Calculated properties

Co3C2O10Se2 in C2/m
functional: r2SCAN+U
net spin moment: 0.0 μB/atom